Calculated properties

## Hf(MeCp)2Me(OMe) adsorbed on bare Cu(111), coverage 0.67 per nm², intact
r²SCAN+rVV10 results
shortest adsorbate–surface H–Cu distance: 1.97 Å
largest change in Hf-C bond length on adsorption: 0.024 Å
largest change in C-H bond length on adsorption: 0.017 Å